Computed values

indium gallium oxide (amorphous, 2 In per 1 Ga), Ga atom (bonded to 4 O; 3.82 Å from the defect) at an O vacancy (charge +2; the missing O was bonded to 3 In; nearest metals In at 1.8 Å, In at 2.1 Å, In at 2.5 Å, In at 3.3 Å and Ga at 3.3 Å) by DFT (r2SCAN) (remark: not checked against measurements; a learned potential made the glass; includes a lasting rearrangement of the glass; without the cell's charged background, about 0.2 eV higher per unit of positive charge; with the core hole its sign may differ) → initial-state gallium 1s core-electron binding energy minus its mean value in the film without defects 0.66 eV, initial-state Ga 1s core-level binding energy shift relative to the same atom in the defect-free structure 0.31 eV
reaction Co(EtCp)2(g) + 2 SiH3CH3(g) → CoSi2(s) + 2 cyclo[C(CHCH3)CHCHCHCH](g) + 2/7 cyclo[C(CCH2)CHCHCHCH](g) + 43/7 H2(g) by r2SCAN+rVV10//rev-vdW-DF2 (remark: this method missed its lab check, putting depositions too far uphill) → reaction energy (electronic) 3.50 eV, free energy of reaction, ΔGr, at 200 °C and a partial pressure of 1 bar for each gas -0.37 eV, free energy of reaction, ΔGr, at 300 °C and a partial pressure of 1 bar for each gas -1.02 eV, free energy of reaction, ΔGr, at 400 °C and a partial pressure of 1 bar for each gas -1.68 eV
anatase TiO2 with 2 Zn for Ti and 4 Sb for Ti in 12 formula units, lowest arrangement found, stress-free, space group Cc, the ideal anatase cell's axes a ≤ b by DFT-PBEsol (remark: not checked against measurements) → length of lattice vector a 3.846 Å, b 3.861 Å, c lattice parameter 9.837 Å, cell volume divided by the number of formula units 36.52 Å3
Al vacancy near the interface of pseudomorphic Al0.5Ga0.5N on GaN(0001), 1.0 Å deep in Al0.5Ga0.5N, from interface 2 (N-polar (000-1) GaN against Al0.5Ga0.5N), 4-fold N coordinated by HISS (remark: one site in one model; the defect moves or rebonds away from this site; not converged with the cell's size; the same calculation in HSE06 missed its lab check) → E(+4/+3) − EV, with EV of GaN 0.39 eV, E(+3/0) − EV, with EV of GaN 1.00 eV
gas-phase formation of BI3 and HBr from BBrI2 and HI by protonolysis by ωB97X-D3(BJ) → entropy of reaction at 298 K and 1 bar -9.7 J/(mol K), ΔZPE_rxn 1.0 kJ/mol
amorphous Ga-Zn oxide (Ga:Zn = 2:1), O atom (bonded to 1 Ga and 2 Zn at 1.82 to 1.91 Å) (the lower in coupling of 2 such), defect-free, quenched sample 4 by HSE06 on r2SCAN geometries (remark: such values missed their lab check; a learned potential made the glass) → nuclear quadrupole coupling constant C_Q of ¹⁷O 4.82 MHz
anatase TiO2 (I41/amd) with a 3.12% Si fraction on the Ti sublattice (9.1×10²⁰ cm⁻³), regularly spaced neutral dopants, constrained to the pristine r2SCAN cell, no SO coupling by TASK on r2SCAN geometries (remark: not checked against measurements) → energy shift upon doping of the lowest component of the split valence band maximum -0.049 eV, spectral weight w of the lowest-lying state split from the VB edge 49 %, valence band edge shift due to doping (second split component from the bottom) 0.121 eV, spectral weight carried by the second-lowest component of the split valence band maximum 45 %
Hf0.5Zr0.5O2 (Pca2₁) doped with Sn at 6.25% of the cation sublattice, (111) film, biaxial strain ε = -2%, one quasi-random cation arrangement in a Hf15Zr15Sn2O64 cell by DFT (r2SCAN) (remark: not checked against measurements) → orientationally averaged static dielectric constant, clamped cell 22.1, clamped out-of-plane dielectric constant of the film (static) 23.3, one third of the trace of the optical dielectric tensor 4.87, long-axis (a) static dielectric constant, strain-clamped 19.2, clamped static relative permittivity along b 23.3, κ along the polar axis c (static, fixed strain) 23.7
one Re atom on free-standing monolayer 1H-MoS2 with Nb in place of one Mo, at the transition state for passing through by r2SCAN+rVV10 → vertical distance from the sheet midplane 0.37 Å, atoms-in-molecules (AIM) charge on Re 0.62 e, Hirshfeld moment on Re 0.14 μB, N↑ − N↓ 0.0 μB, nearest-neighbour Re–S distance 2.25 Å, nearest-neighbour Re–Mo distance 2.39 Å
Si(100)-(2×1):F with F–Si–Si–F dimers, Cl atom (bonded to Ta; Cl-Ta 2.37 Å; one of 4 alike) of intact adsorbed TaCl5, surface coverage 0.85 nm⁻² by PBEsol ΔSCF on r2SCAN+rVV10 geometries (remark: not checked against measurements) → Cl 2p3/2 core-level shift vs. the mean of the 5 Cl atoms bonded to Ta in gas-phase TaCl5 -1.27 eV
Os (P63/mmc), Sn migration by the vacancy mechanism, on Os's site, paired with a vacancy of Os by optB86b-vdW on r2SCAN geometries (remark: the same calculation in r2SCAN missed its lab check on differences between solutes) → activation energy of diffusion with equilibrium vacancies 5.75 eV, diffusion activation energy at constant vacancy concentration 2.45 eV
Ta (P42/mnm), Be migration by the interstitial mechanism by RPBE on r2SCAN geometries (remark: the same calculation in r2SCAN missed its lab check) → maximum saddle-point energy along the path, referenced to the guest atom on a substitutional site 1.76 eV
amorphous 2:3:1 indium-gallium-zinc oxide, O atom (neighbours Ga at 1.85 Å (which has 4 O), In at 2.09 Å (5 O), In at 2.14 Å (5 O)), quenched structure 7, no defects, broadening of 1 eV, energy axis shifted so the ZnO peak matches experiment by r2SCAN with half a core hole (remark: such values missed their lab check; a learned potential made the glass) → oxygen K-edge photoabsorption onset (defined by σ reaching 0.25 Mb) 531.27 eV, center of mass of the O K-edge XAS spectrum between 528 and 548 eV 538.65 eV, O K-edge XAS peak position (1st of 6 peaks) 532.7 eV, energy of the 2nd of 6 maxima in the oxygen K-edge X-ray absorption spectrum 534.4 eV, oxygen K-edge NEXAFS peak position (3rd peak out of 6) 537.5 eV, location of the 4th of 6 maxima in the O K-edge absorption cross-section 539.8 eV
wurtzite AlN (P63mc), Hf on Al's site next to Zr on Al's site, charge -1, spin 1/2, about Cs symmetry, nucleus: Zr with 5 N at 2.11 to 2.67 Å, part of the defect and with the most spin by r2SCAN on HSE06 geometries (remark: hardly checked against measurements for such a metal; much of the isotropic part may be the PAW potential's error; the isotropic part is numerically unsure by about 3 MHz; the orbital term is left out, and may be large; the isotropic part lacks core polarization; in a test radical the isotropic part was over 25% off the all-electron value) → isotropic component of the ⁹¹Zr hyperfine tensor -14.5 MHz
α-cristobalite SiO2(101) with 4.9 single silanols per nm², reaction O-SbI2* + H2O → O-SbI(OH)* + HI (co-reactant's ligand exchange; following O-H* + SbI3 → O-SbI2* + HI; the grafted Sb is bonded to one O of the surface), 1.63 nm² cell by transition-state theory on RPBE//r2SCAN+rVV10 (remark: r2SCAN+rVV10 missed its lab check on barriers; a lower path may exist) → log10 k (s⁻¹) for barrier crossing from the adsorbed state, 300 °C 3.8, log10 k (s⁻¹) for barrier crossing from the adsorbed state, 400 °C 4.9
fluorinated α-Al2O3(0001), with 15.3 bridging F per nm², after adsorbing 4.4 HF per nm², removal of one surface atom as AlF3(g), 1.37 nm² cell by HSE06//r2SCAN+rVV10 (remark: not checked against measurements; a rebuilt layer, which a real surface needn't reach; an upper bound) → removal energy at the easiest site found, with any ligands taken from the surface 2.58 eV
hydroxylated w-ZnO(0001) with a bridging OH coverage of 5.6 nm⁻², surface O atom (bonded to 2 H and Zn; donating 2 H bonds to O; 0.6 Å above the adsorbate-free surface's top heavy atom) beside reacted HCOOH (split into OH (on Zn) and CHO (on O and Zn)), surface coverage 0.92 nm⁻² by r2SCAN on r2SCAN+rVV10 geometries (remark: the slab has an unscreened polarization field; other products may be lower) → initial-state Bader charge of O (no core hole) -1.34 e, Bader charge on core-ionised O, counting the hole's positive charge -0.84 e
reaction Ir(EtCp)(chd)(g) → Ir(s) + cyclo[C(CHCH3)CHCHCHCH](g) + C6H6(g) + 3/2 H2(g), chd: 1,3-cyclohexadiene by RPBE//rev-vdW-DF2 (remark: this method missed its lab check, putting depositions too far uphill) → reaction energy (electronic) 0.16 eV, free energy of reaction, ΔGr, at 200 °C and a partial pressure of 1 bar for each gas -2.00 eV, free energy of reaction, ΔGr, at 300 °C and a partial pressure of 1 bar for each gas -2.37 eV, free energy of reaction, ΔGr, at 400 °C and a partial pressure of 1 bar for each gas -2.74 eV
elementary step CH3CH2OH(ad) → CH3CH2O(ad) + H(ad) on acac-modified Ru(0001) (ligand density 2.5 nm⁻²), 1.59 nm² cell, acac: acetylacetonate by RPBE//rev-vdW-DF2 (remark: the barrier may be too high, as the path starts above the reactants' lowest state; the reactant is unbound in this method, so this means little) → activation barrier relative to the adsorbed reactant 0.66 eV
low-density amorphous InGaZnO4 (5.53 g/cm³), In atom (bonded to 6 O; 3.59 Å from the defect) at interstitial H (charge +1; as a hydroxyl; nearest metals Zn at 2.4 Å, Ga at 2.7 Å, Zn at 2.8 Å, Ga at 2.8 Å and Zn at 2.9 Å) by HSE06 on r2SCAN geometries (remark: such values missed their lab check, which had only other elements; a learned potential made the glass) → ¹¹⁵In quadrupole coupling C_Q (eQV_zz/h) 187 MHz
acetylacetone (enol) adsorbed on Ge(100)-(2×1), with one SH and one H on each dimer, and every SH on the same side of the row, coverage 0.78 per nm², intact by r2SCAN+rVV10 (remark: not checked against measurements) → adsorbate binding energy Eb (more negative = stronger binding) -0.54 eV
gaseous TaHCl, name: chlorohydridotantalum by G0W0@ωB97X-D3(BJ)//ωB97X-D3(BJ) (remark: not checked against measurements; a ground state's spin is unsure) → vertical ionization energy from occupied level 7 (counted from the HOMO, degenerate levels as one) 24.7 eV
polar orthorhombic (Pca21) Hf0.5Zr0.5O2 with Be on 3.12% of the cation sites and compensating vacancies on 1.56% of the O sites, clamped to the polar phase's (001) plane at 0% biaxial strain, in its own lowest orientation, one quasi-random Zr16Hf15BeO63 cell by r2SCAN+rVV10 (remark: not checked against measurements) → short lattice constant of the pseudocubic cell 5.038 Å, middle pseudocubic lattice parameter 5.081 Å, max(apc, bpc, cpc) 5.244 Å
indium zinc oxide (amorphous, 2 In per 1 Zn), mean spectrum of 8 random O atoms, quenched structure 8, no defects, broadening of 1 eV, energy axis shifted so the ZnO peak matches experiment by r2SCAN with half a core hole (remark: such values missed their lab check; a learned potential made the glass) → oxygen K-edge photoabsorption onset (defined by σ reaching 0.25 Mb) 531.42 eV, center of mass of the O K-edge XAS spectrum between 528 and 548 eV 538.51 eV, O K-edge XAS peak position (1st of 2 peaks) 533.5 eV, energy of the 2nd of 2 maxima in the oxygen K-edge X-ray absorption spectrum 537.3 eV